DFT results

With hybrid DFT (HSE06), we obtain for Sb on the N site (Sb_N) in aluminium nitride (charge +1, spin 1/2, about C3v symmetry, nucleus: N with 4 Al at 1.87 to 1.90 Å, 3.07 Å from the atom with the most spin, mean of 3 alike) a ¹⁴N principal hyperfine coupling constant (smallest in magnitude) of 9.12 MHz, a ¹⁴N A-tensor eigenvalue of intermediate magnitude of 9.17 MHz, an A(¹⁴N) principal value (largest in magnitude) of 20.9 MHz and a core-polarization correction to the ¹⁴N Fermi-contact hyperfine coupling of -3.71 MHz. With hybrid DFT (HSE06), we obtain for a La–N defect pair (La_Zr–N_O) in monoclinic zirconium(IV) oxide (No. 14) (charge -1, spin 1/2, on the O site with 4 Zr at a mean 2.21 Å, about C1 symmetry, nucleus: N with 3 Zr at 2.19 to 2.28 Å and 1 La at 2.44 Å, part of the defect and with the most spin) (remark: this charge is never the stable one) a ¹⁴N principal hyperfine coupling constant (smallest in magnitude) of -17.7 MHz, a ¹⁴N A-tensor eigenvalue of intermediate magnitude of -18.4 MHz, an A(¹⁴N) principal value (largest in magnitude) of 91.9 MHz and a core-polarization correction to the ¹⁴N Fermi-contact hyperfine coupling of -37.6 MHz. Calculations on N on O's site next to N on O's site in Si2N2O (Cmc21) (charge +1, spin 1/2, about Cs symmetry, nucleus: N with 3 Si at 1.70 to 1.73 Å, 2.75 Å from the atom with the most spin, mean of 2 alike) with hybrid DFT (HSE06) yield a ¹⁴N principal hyperfine coupling constant (smallest in magnitude) of 1.70 MHz, a ¹⁴N A-tensor eigenvalue of intermediate magnitude of 1.79 MHz, an A(¹⁴N) principal value (largest in magnitude) of 4.55 MHz and a core-polarization correction to the ¹⁴N Fermi-contact hyperfine coupling of -0.71 MHz. Calculations on a C–Hf defect pair (C_Si–Hf_Si) in β-trisilicon tetranitride (charge +1, spin 1/2, about C1 symmetry, nucleus: N with 3 Si at 1.74 to 1.75 Å, 2.89 Å from the atom with the most spin) with hybrid DFT (HSE06) yield a ¹⁴N principal hyperfine coupling constant (smallest in magnitude) of 1.52 MHz, a ¹⁴N A-tensor eigenvalue of intermediate magnitude of 1.53 MHz, an A(¹⁴N) principal value (largest in magnitude) of 9.74 MHz and a core-polarization correction to the ¹⁴N Fermi-contact hyperfine coupling of -2.55 MHz. Calculations on a Mg–vacancy defect pair (Mg_B–v_N) in boron nitride (No. 216) (charge -1, spin 1/2, about Cs symmetry, nucleus: N with 4 B at 1.54 to 1.59 Å, 4.12 Å from the atom with the most spin, mean of 2 alike) with hybrid DFT (HSE06) yield a ¹⁴N principal hyperfine coupling constant (smallest in magnitude) of 6.99 MHz, a ¹⁴N A-tensor eigenvalue of intermediate magnitude of 7.04 MHz, an A(¹⁴N) principal value (largest in magnitude) of 10.1 MHz and a core-polarization correction to the ¹⁴N Fermi-contact hyperfine coupling of -0.71 MHz. Calculations on a Cd–Si defect pair (Cd_Ga–Si_Ga) in gallium mononitride (charge +1, spin 1/2, about C1 symmetry, nucleus: N with 3 Ga at 1.95 Å and 1 Cd at 2.27 Å, with the most spin) with hybrid DFT (HSE06) yield a ¹⁴N principal hyperfine coupling constant (smallest in magnitude) of -6.50 MHz, a ¹⁴N A-tensor eigenvalue of intermediate magnitude of -6.54 MHz, an A(¹⁴N) principal value (largest in magnitude) of 77.1 MHz and a core-polarization correction to the ¹⁴N Fermi-contact hyperfine coupling of -28.6 MHz.